First-principles data

## cubic Ru1 Si1 (Pm-3m, #221), C diffusing interstitially
r²SCAN + harmonic transition-state theory results
remark: not checked against measurements; most of the impurity would be trapped at vacancies, so a measured diffusivity would be lower
log10 of the diffusion coefficient in m²/s at 100 °C: -27.6
log10 of the diffusion coefficient in m²/s at 400 °C: -18.0
log10 of the diffusion coefficient in m²/s at 800 °C: -13.6
diffusion Ea (local Arrhenius slope, 400 °C): 1.59 eV
log10 D0 (D0 in m²/s, T = 400 °C): -6.1

## gas-phase adduct of Al(CH3)2Cl with SiH3N(CH3)2 preceding ligand exchange to Al(N(CH3)2)(CH3)Cl and SiH3CH3, multiplicity: singlet
PBE0-D3(BJ)//ωB97X-D3(BJ) results
remark: not checked against measurements
H(298 K) − ΣH(free reactants, 298 K): -108.8 kJ mol⁻¹

## the gas-phase ion-pair formation e⁻ + TiCl2(NMe2) → TiCl(NMe2)⁺ + Cl⁻ + e⁻
B2GP-PLYP-D3(BJ)//ωB97X-D3(BJ) results
remark: not checked against measurements
0 K thermochemical threshold energy: 8.05 eV

## HBr on the bare molybdenum (110) surface, molecular adsorption, coverage 0.89 nm⁻²
r²SCAN+rVV10 results
remark: at best metastable, as a reacted form is lower in r2SCAN+rVV10
sum of the net atomic Bader charges over the adsorbate: -0.09 e
Δφ upon adsorption: -0.50 eV

## α-BaAl2Ge2, geometry optimized at the r²SCAN level, axis convention b < a < c
LAK + Boltzmann transport with a constant mean free path results
remark: the same calculation in r2SCAN missed its lab check; its Fermi surface is small, so slight doping could change this greatly; the mean Hall coefficient's sign depends on the scattering that is assumed; so anisotropic that a polycrystal's value can lie far from the mean
low-field ordinary Hall constant at 295 K for a field applied along the a direction (positive if hole-like): 309 ×10⁻¹⁰ m³/C
weak-field ordinary Hall coefficient at 295 K with the magnetic field along the b axis: 54.8 ×10⁻¹⁰ m³/C
low-field ordinary Hall coefficient RH at 295 K for B ∥ c: -218 ×10⁻¹⁰ m³/C
direction-averaged ordinary low-field Hall coefficient RH at 295 K (negative for electrons): 48.7 ×10⁻¹⁰ m³/C

## amorphous ternary oxide containing indium and zinc in a mole ratio of 1 to 1, O atom (bonded to 3 In and 1 Zn; 2.83 Å from the defect) at an O vacancy (charge +2; the missing O was bonded to 2 In and 2 Zn; nearest metals Zn at 2.3 Å, In at 2.5 Å, In at 2.7 Å, Zn at 3.1 Å and Zn at 3.2 Å)
HSE06 on r²SCAN geometries results
remark: such values missed their lab check; a learned potential made the glass
C_Q(¹⁷O): 2.36 MHz

## gaseous BH2F
PBE0-D3(BJ) results
magnitude of the electric dipole moment, μ: 0.75 D
orbital energy of the HOMO, ε_HOMO: -9.34 eV
computed frontier orbital energy gap: 8.09 eV
zero-point vibrational energy: 59.1 kJ mol⁻¹
molar entropy in the standard state at 298 K: 223 J/(mol K)

## free-standing Hf0.5Zr0.5O2 slab (parent phase: polar orthorhombic Pca21, orientation: (001), cation layers: 4), polar axis: c, ordering: alternate Hf/Zr planes, supercell: 1×2, O²⁻ transferred from negative to positive face: 1 per 53 Å²
one-shot HSE06 on r²SCAN+rVV10 orbitals and geometries results
remark: not checked against measurements; it may have no barrier to the lower form; only metastable; the k-mesh can miss a band edge
ionization potential E_vac − E_VBM at the positively polarized surface: 8.69 eV
E_vac − E_VBM at the negative polar surface: 7.97 eV
electron affinity χ of the positively poled surface: 3.74 eV
electron affinity of the negative polar surface: 3.01 eV
computed electronic band gap (counting any surface states): 4.96 eV